Simulation summary

gas-phase dissociative ionization e⁻ + InF3(thf) → InF2(thf) + F⁺ + 2 e⁻, thf: tetrahydrofuran | ωB97M-V//ωB97X-D3(BJ) (remark: not checked against measurements) | thermodynamic energy threshold E<sub>thr</sub> at 0 K: 22.17 eV
the gas-phase ion-pair formation e⁻ + XeF3 → XeF2⁺ + F⁻ + e⁻ | ωB97M-V//ωB97X-D3(BJ) (remark: not checked against measurements) | thermodynamic energy threshold E<sub>thr</sub> at 0 K: 9.14 eV
ionizing collision of an electron with a free ClNO molecule producing NO + Cl⁺ + 2e | PBE0-D3(BJ)//ωB97X-D3(BJ) (remark: not checked against measurements) | thermodynamic energy threshold E<sub>thr</sub> at 0 K: 14.64 eV
gas-phase dissociative ionization e⁻ + GaMe2(OCH2CF3) → GaMe2 + OCH2CF3⁺ (rearranged) + 2 e⁻ | r2SCAN-D4//ωB97X-D3(BJ) (remark: not checked against measurements) | thermodynamic energy threshold E<sub>thr</sub> at 0 K: 12.05 eV
ionizing collision of an electron with a free CClBr<sub>3</sub> molecule producing CBr<sub>3</sub> + Cl⁺ + 2e | ωB97M-V//ωB97X-D3(BJ) | thermodynamic energy threshold E<sub>thr</sub> at 0 K: 15.93 eV
gas-phase dissociative electron attachment e⁻ + Si(iBu)Cl2 → SiCl2 + iBu⁻ | r2SCAN-D4//ωB97X-D3(BJ) (remark: not checked against measurements) | thermodynamic energy threshold E<sub>thr</sub> at 0 K: 2.11 eV
electron-impact ion-pair formation from gas-phase Si<sub>3</sub>H<sub>8</sub> yielding Si<sub>2</sub>H<sub>5</sub>⁺ and SiH<sub>3</sub>⁻ | PBE0-D3(BJ)//ωB97X-D3(BJ) (remark: not checked against measurements) | thermodynamic energy threshold E<sub>thr</sub> at 0 K: 9.53 eV
H-atom loss on electron ionization of gaseous GaH<sub>2</sub>(AsH<sub>3</sub>) (products: GaH(AsH<sub>3</sub>)⁺ + H + 2 e⁻) | B2GP-PLYP-D3(BJ)//ωB97X-D3(BJ) (remark: not checked against measurements) | thermodynamic energy threshold E<sub>thr</sub> at 0 K: 9.11 eV
gas-phase dissociative ionization e⁻ + SiF2(OiPr) → SiF2 + OiPr⁺ (rearranged) + 2 e⁻ | ωB97M-V//ωB97X-D3(BJ) (remark: not checked against measurements; unsure, as CCSD(T) disagrees) | thermodynamic energy threshold E<sub>thr</sub> at 0 K: 8.27 eV
TiO⁻ + F dissociation channel of electron attachment to an isolated TiOF molecule | CCSD(T)//ωB97X-D3(BJ) (remark: not checked against measurements; some of this molecule's thresholds have a large triples correction) | thermodynamic energy threshold E<sub>thr</sub> at 0 K: 4.59 eV
the gas-phase dissociative ionization e⁻ + AlMe(CF3) → AlMe + CF3⁺ + 2 e⁻ | PBE0-D3(BJ)//ωB97X-D3(BJ) (remark: not checked against measurements) | thermodynamic energy threshold E<sub>thr</sub> at 0 K: 10.95 eV
Cl⁻ production by DEA to gas-phase SeCl(NCO) with Se(NCO) as the neutral fragment | CCSD(T)//ωB97X-D3(BJ) (remark: not checked against measurements) | thermodynamic energy threshold E<sub>thr</sub> at 0 K: -1.06 eV
gas-phase dissociative ionization e⁻ + HfCpCl2 → HfCpCl + Cl⁺ + 2 e⁻ | r2SCAN-D4//ωB97X-D3(BJ) (remark: not checked against measurements; a ground state's spin is unsure) | thermodynamic energy threshold E<sub>thr</sub> at 0 K: 18.40 eV
gas-phase dissociative ionization e⁻ + GeMe3(OSiH3) → GeMe2(OSiH3) + CH3⁺ + 2 e⁻ | ωB97M-V//ωB97X-D3(BJ) (remark: not checked against measurements) | thermodynamic energy threshold E<sub>thr</sub> at 0 K: 13.18 eV
Mn(CO)⁻ + Cl dissociation channel of electron attachment to an isolated MnCl(CO) molecule | r2SCAN-D4//ωB97X-D3(BJ) (remark: not checked against measurements) | thermodynamic energy threshold E<sub>thr</sub> at 0 K: 4.07 eV
ionizing collision of an electron with a free InCl<sub>2</sub>(PH<sub>3</sub>) molecule producing InCl(PH<sub>3</sub>) + Cl⁺ + 2e | r2SCAN-D4//ωB97X-D3(BJ) (remark: not checked against measurements) | thermodynamic energy threshold E<sub>thr</sub> at 0 K: 15.35 eV
gas-phase dissociative electron attachment e⁻ + WO2(NMe2)2 → WO(NMe2)2 + O⁻ | B2GP-PLYP-D3(BJ)//ωB97X-D3(BJ) (remark: not checked against measurements) | thermodynamic energy threshold E<sub>thr</sub> at 0 K: 5.91 eV
the gas-phase dissociative electron attachment e⁻ + HfOCl → HfO + Cl⁻ | CCSD(T)//ωB97X-D3(BJ) (remark: not checked against measurements) | thermodynamic energy threshold E<sub>thr</sub> at 0 K: 0.60 eV
gas-phase dissociative electron attachment e⁻ + GaH(NMe2)2 → GaH(NMe2) + NMe2⁻ | ωB97M-V//ωB97X-D3(BJ) (remark: not checked against measurements) | thermodynamic energy threshold E<sub>thr</sub> at 0 K: 2.72 eV
reaction Si(CF<sub>3</sub>)<sub>4</sub>(g) + e⁻ → Si(CF<sub>3</sub>)<sub>3</sub>(g) + CF<sub>3</sub>⁺(g) + 2e⁻ | B2GP-PLYP-D3(BJ)//ωB97X-D3(BJ) (remark: not checked against measurements) | thermodynamic energy threshold E<sub>thr</sub> at 0 K: 12.53 eV
gas-phase ion-pair formation e⁻ + HMe-amd → CH3NHCNCH3⁺ + CH3⁻ + e⁻, parent molecule: N,N'-dimethylacetamidine | B2GP-PLYP-D3(BJ)//ωB97X-D3(BJ) (remark: not checked against measurements) | thermodynamic energy threshold E<sub>thr</sub> at 0 K: 9.34 eV
gas-phase dissociative ionization e⁻ + InMe3(SMe2) → InMe2(SMe2) + CH3⁺ + 2 e⁻ | r2SCAN-D4//ωB97X-D3(BJ) (remark: not checked against measurements) | thermodynamic energy threshold E<sub>thr</sub> at 0 K: 12.66 eV
electron-impact ion-pair formation of Ge⁺ and H⁻ from gas-phase GeH | ωB97M-V//ωB97X-D3(BJ) (remark: not checked against measurements) | thermodynamic energy threshold E<sub>thr</sub> at 0 K: 9.70 eV
gas-phase ion-pair formation e⁻ + GeMe2F → GeMeF⁺ + CH3⁻ + e⁻ | PBE0-D3(BJ)//ωB97X-D3(BJ) (remark: not checked against measurements) | thermodynamic energy threshold E<sub>thr</sub> at 0 K: 10.70 eV